Calculated properties

Compound & Symmetry & Case & Functional & Remark & Surface energy [J/m2] \\
\hline
SrSiO$_{3}$ & Pna2$_{1}$ & (010)-oriented surface, 16.9 Å thick & r²SCAN & - & 0.6 \\
In$_{3}$Se$_{4}$ & C2/m & (110)-oriented surface, 3.8 Å thick & r²SCAN & - & 0.2 \\
ScZn$_{2}$Ga$_{2}$ & I4/mmm & (100)-oriented surface, 7.8 Å thick & WC & doubtful: it includes the strain energy of another functional's geometry & 1.4 \\
CaCo$_{2}$P$_{2}$ & P4/nmm & (100)-oriented surface, 15.4 Å thick & r²SCAN & - & 1.2 \\
Pd$_{6}$AlSn$_{2}$ & P$\bar{6}$2m & (10$\bar{1}$0)-oriented surface, 18.2 Å thick & SevenNet-0 (machine-learned potential) & - & 1.0 \\
FeCN$_{2}$ & P6$_{3}$/mmc & (11$\bar{2}$0)-oriented surface, 4.6 Å thick & PET-OMat-S (machine-learned potential) & not the ground state & 0.3 \\
NbNi2Al5 & I4/mmm & (100) surface, 3.9 Å film & HSE & doubtful: it includes the strain energy of another functional's geometry & 1.9 \\
LaNiCuAl$_{2}$ & P4/nmm & (100)-oriented surface, 8.4 Å thick & r²SCAN & - & 1.3 \\